When the etch step (*Ge)3GeH + NH3(g) → (*Ge)2GeH(NH2) + *GeH (NH3 breaking the Ge-Ge back bond) on Ge(111), with one H on each top Ge atom (1.25 nm² cell) is calculated with RPBE//r2SCAN+rVV10 (remark: not checked against measurements), the adsorption energy E_ads before reaction (negative = exothermic) is 0.10 eV and the E(product) − E(separated reactants) is 1.68 eV.
We ran HSE06-D3(BJ)//r2SCAN+rVV10 on the reaction H(g) + SiH2Cl* → SiH2* + HCl(g) (abstraction by a radical) at a surface C atom at a step's edge on otherwise H-passivated 4H-SiC(0001) surface with bilayer-high steps (co-adsorbed H on an adjacent C, slab supercell with 2.62 nm² surface area per side) (remark: not checked against measurements) and found that its E_ads before reaction (negative = bound) is -0.13 eV.
When the etch step (*Si)2(*SiCl)SnCl + Cl2(g) → (*Si)(*SiCl)SnCl2 + *SiCl (Cl2 breaking the Sn-Si back bond; Sn in place of the reacting Si atom) on Cl-terminated Si(100)-(2×1) (one Cl per dimer atom) (1.18 nm² surface cell) is calculated with HSE06-D3(BJ)//r2SCAN+rVV10 (remark: not checked against measurements), the adsorption energy E_ads before reaction (negative = exothermic) is -0.20 eV and the E(product) − E(separated reactants) is -1.45 eV.
When the etch step (*O)3Ti(OH) + HCl(g) → (*O)3TiCl + H2O(g) (HCl replacing OH; Ti in place of the reacting Si atom) on OH-terminated SiO₂(101) (α-cristobalite, single silanols, 4.9 OH nm⁻²) (1.63 nm² surface cell) is calculated with r2SCAN+rVV10 (remark: not checked against measurements), the adsorption energy E_ads before reaction (negative = exothermic) is -0.42 eV, the reaction energy from separated reactants to separated products is -0.25 eV, the ΔE (separated reactants → adsorbed products) is -0.88 eV and the desorption energy E_des of the volatile product is 0.63 eV.
We ran HSE06-D3(BJ)//r2SCAN+rVV10 with a ωB97M-V cluster correction on the etch step (*Si)2Ge(OH)2 + H2O(g) → (*Si)Ge(OH)3 + *SiH (H2O breaking the Ge-Si back bond; once the site has reacted with 1 H2O) on Si0.5Ge0.5(100)-(2×1), with one H on each dimer atom (at the Ge that starts bonded to O at 1.79, O at 1.80, Si at 2.40 and Si at 2.41 Å, whose 2.41 Å bond breaks, 1.22 nm² cell) (remark: not checked against measurements; one random arrangement of the alloy) and found that its adsorption energy E_ads before reaction (negative = exothermic) is -0.46 eV and its E(product) − E(separated reactants) is -0.08 eV.
We ran rev-vdW-DF2//r2SCAN+rVV10 on the etch step (*N)2Si(OH)2 + H2O(g) → (*N)Si(OH)3 + *NH (H2O breaking the Si-N back bond; once the site has reacted with 1 H2O; the site also has a dative bond to *NH2) on NH₂/NH-terminated β-Si₃N₄(0001) (6.0 and 6.0 nm⁻², respectively) (1.50 nm² surface cell) (remark: not checked against measurements) and found that its E_ads before reaction (negative = bound) is -0.55 eV.
We ran rev-vdW-DF2//r2SCAN+rVV10 on the reaction O-H* + Si(nPr)(OMe)3 → O-Si(nPr)(OMe)2* + MeOH (first ligand exchange) on monoclinic HfO₂(-111) ALD starting surface with 2.3 terminal hydroxyls and 2.3 bridging hydroxyls (OH) per nm² (1.31 nm² surface cell) (remark: not checked against measurements) and found that its E_ads before reaction (negative = bound) is -1.75 eV, its reaction energy from separated reactants to separated products is -1.28 eV, its reaction energy for the lowest-energy site found, between separated reactants and separated products is -1.62 eV, its ΔE_rxn from the separated reactants to the adsorbed products, prior to desorption is -2.33 eV and its energy of desorption of the gaseous product is 1.04 eV.
We ran RPBE//r2SCAN+rVV10 on the reaction H2(g) + C2H5* → H* + C2H6(g) (exchange with a surface group; the molecule's H atom bonds to the surface group's C atom, and the rest of the molecule stays on the surface) at a surface Ga atom on GaN(0001) with H background coverage around the reaction site (three-quarters of the surface atoms H-terminated, an adjacent Ga among them, A = 1.05 nm² per cell) (remark: not checked against measurements) and found that its E_ads before reaction (negative = bound) is 0.04 eV, its reaction energy from separated reactants to separated products is -0.65 eV, its ΔE_rxn from the separated reactants to the adsorbed products, prior to desorption is -0.46 eV and its energy of desorption of the gaseous product is -0.19 eV.